First-principles data

Fe$_{36}$Co$_{34}$B$_{30}$ amorphous alloy; DFT-r2SCAN (remark: a learned potential made the glass; this method failed its lab check); vibrational contribution to the thermal conductivity at 300 K: 0.87 W m⁻¹ K⁻¹
amorphous Sb23Si9Ge7Se34.2S26.8; DFT-HSE06 (remark: a learned potential made the glass); calculated gap without tail states: 2.425 eV
amorphous Si84Zr16 oxynitride with 29% N; r2SCAN+rVV10 (remark: a learned potential made the glass); vibrational specific heat (harmonic, T = 500 K): 0.836 J/(g K); vibrational specific heat (harmonic, T = 600 K): 0.890 J/(g K)
a-As$_{52}$Se$_{48}$; DFT-HSE06 (remark: a learned potential made the glass); calculated gap without tail states: 2.025 eV
amorphous Hf67Ti25Ta8 oxide; r2SCAN+rVV10 (remark: a learned potential made the glass); vibrational specific heat (harmonic, T = 100 K): 0.129 J/(g K); vibrational specific heat (harmonic, T = 150 K): 0.195 J/(g K); vibrational specific heat (harmonic, T = 200 K): 0.248 J/(g K); vibrational specific heat (harmonic, T = 250 K): 0.288 J/(g K); vibrational specific heat (harmonic, T = 300 K): 0.317 J/(g K); vibrational specific heat (harmonic, T = 400 K): 0.355 J/(g K)
amorphous 43.9Ta$_2$O$_5$-56.1MgO (mol%); r2SCAN+rVV10 (remark: a learned potential made the glass); average Born effective charge of Mg: 2.31 e; average Born effective charge of O: -2.24 e; average Born effective charge of Ta: 5.56 e
a-As$_{10}$Se$_{60}$S$_{30}$; r2SCAN with HSE06's shift (remark: a learned potential made the glass; this method failed a lab check: Tauc gap, between like materials); calculated E$_g$ (Tauc): 1.570 eV
a-HfO$_{0.819}$N$_{0.787}$; r2SCAN+rVV10 (remark: a learned potential made the glass); average Born effective charge of Hf: 4.91 e; average Born effective charge of N: -3.36 e; average Born effective charge of O: -2.76 e